| compound | symmetry | case | theory | remark | result |
|---|---|---|---|---|---|
| Al₄InZn₃Sr₂ | P4̄m2, #115 | neutral antisite strontium on the aluminum sublattice (site 1 of 3), 30-atom cell, μi = μi(pure element) | r2SCAN | doubtful | defect formation energy 1.84 eV |
| Al₅Fe | P2₁/m, #11 | - | r2SCAN | - | density of electronic states g(E) within roughly 0.4 eV on either side of the Fermi level 0.332 states/eV per atom |
| K₄RbF₅ | C2/m, #12 | (1 0 0) face, 11.0 Å thin film | HSE06 | - | electron affinity 1.13 eV |
| CuSbF6 | R-3 | neutral Sb-on-Cu antisite, 32-atom cell, from the pure elements | r2SCAN | doubtful: two programs disagree under PBEsol | defect formation energy -0.05 eV |
| CdAg₂SiS₄ | I4̄2m, #121 | (1 0 0) face, 11.0 Å thin film | r2SCAN | - | surface formation energy 0.72 J m-2 |
| Ge₃Si | P3m1, #156 | nitrogen on the silicon site (site 1 of 4), 1 in every 12 substituted | LDA | doubtful: it includes the strain energy of another functional's geometry | ΔE_sub 1.23 eV |
| In6AlP6As | R3m | - | HSE06 | - | theoretical largest gap near EF 1.234 eV; theoretical occupied-unoccupied gap 1.234 eV |
| Sn₂TiZrSe₈ | P3m1, #156 | neutral tin vacancy (site 2 of 2), 48-atom host supercell | r2SCAN+D3(BJ) | - | mean outward relaxation of the nearest neighbours around the defect -0.085 Å; largest displacement of a host atom 0.109 Å |